DFT results

Compound; Space group; Method; Remark; Electron effective mass [electron masses]
Ta2ScYO8; P2, No. 3; DFT (PBEsol); doubtful; 1.75